DFT results

We ran r2SCAN+rVV10 on Cs3Tl2InCl6 [C2/m] and found that its electron density of states mass is 0.51 m_e, its effective density of conduction states at 300 K is 9.1e+18 per cm³, its distance to the next conduction band is 1.28 eV, its hole mass is 7.7 m_e, its hole density of states mass is 9.6 m_e and its effective density of valence states at 300 K is 7.4e+20 per cm³.

We ran r2SCAN+rVV10 on CaSb2Te4 [R-3m] and found that its electron density of states mass is 0.25 m_e, its effective density of conduction states at 300 K is 3e+18 per cm³, its distance to the next conduction band is 0.20 eV, its hole mass is 0.42 m_e, its hole density of states mass is 0.38 m_e and its effective density of valence states at 300 K is 6e+18 per cm³.

We ran DFT-r2SCAN on Na2Se2O7 [P-1] and found that its electron density of states mass is 0.64 m_e, its effective density of conduction states at 300 K is 1.3e+19 per cm³, its distance to the next conduction band is 1.02 eV, its hole mass is 9.4 m_e, its hole density of states mass is 7.8 m_e and its effective density of valence states at 300 K is 5.5e+20 per cm³.

We ran r2SCAN+rVV10 on ZnGe2F6 [C2/c] and found that its electron density of states mass is 4.4 m_e, its effective density of conduction states at 300 K is 2.3e+20 per cm³, its distance to the next conduction band is 0.00 eV, its hole mass is 1.8 m_e, its hole density of states mass is 2.1 m_e and its effective density of valence states at 300 K is 7.5e+19 per cm³.

When YAcFe2O6 [Cm] is calculated with r2SCAN+U, the electron density of states mass is 16 m_e, the effective density of conduction states at 300 K is 1.6e+21 per cm³, the distance to the next conduction band of its spin is 0.02 eV, the hole mass is 1.0 m_e, the hole density of states mass is 1.7 m_e and the effective density of valence states at 300 K is 5.5e+19 per cm³.

When TlErCr2O8 [P-3m1] is calculated with DFT-r2SCAN, the electron density of states mass is 4.7 m_e, the effective density of conduction states at 300 K is 2.5e+20 per cm³, the distance to the next conduction band is 0.00 eV, the hole mass is 3.4 m_e, the hole density of states mass is 7.8 m_e and the effective density of valence states at 300 K is 5.4e+20 per cm³.

We ran DFT-r2SCAN on PuTa4O12 [I4/mmm] and found that its electron density of states mass is 14 m_e, its effective density of conduction states at 300 K is 1.3e+21 per cm³, its distance to the next conduction band of its spin is 0.05 eV, its hole mass is 7.1 m_e, its hole density of states mass is 6.2 m_e and its effective density of valence states at 300 K is 3.9e+20 per cm³.

We ran r2SCAN+rVV10 on CsNaLiAs [P21/m] and found that its electron density of states mass is 0.20 m_e, its effective density of conduction states at 300 K is 2.3e+18 per cm³, its distance to the next conduction band is 0.62 eV, its hole mass is 0.85 m_e, its hole density of states mass is 2.6 m_e and its effective density of valence states at 300 K is 1e+20 per cm³.

When Rb2AgBr3 [Pnma] is calculated with r2SCAN+rVV10, the electron density of states mass is 0.37 m_e, the effective density of conduction states at 300 K is 5.7e+18 per cm³, the distance to the next conduction band is 0.36 eV, the hole mass is 8.3 m_e, the hole density of states mass is 9.0 m_e and the effective density of valence states at 300 K is 6.8e+20 per cm³.

We ran DFT-r2SCAN on NaLaTi2O6 [Pmn21] and found that its electron density of states mass is 1.9 m_e, its effective density of conduction states at 300 K is 6.8e+19 per cm³, its distance to the next conduction band is 0.01 eV, its hole mass is 3.6 m_e, its hole density of states mass is 7.7 m_e and its effective density of valence states at 300 K is 5.4e+20 per cm³.

When Cs2Mg(H2P2O7)2·2H2O [P-1] is calculated with DFT-r2SCAN, the electron density of states mass is 0.50 m_e, the effective density of conduction states at 300 K is 9e+18 per cm³, the distance to the next conduction band is 1.60 eV, the hole mass is 45 m_e, the hole density of states mass is 23 m_e and the effective density of valence states at 300 K is 2.8e+21 per cm³.

We ran DFT-r2SCAN on SrAl2O4 [Pnma] and found that its electron density of states mass is 0.96 m_e, its effective density of conduction states at 300 K is 2.3e+19 per cm³, its distance to the next conduction band is 0.21 eV, its hole mass is 1.8 m_e, its hole density of states mass is 2.1 m_e and its effective density of valence states at 300 K is 7.4e+19 per cm³.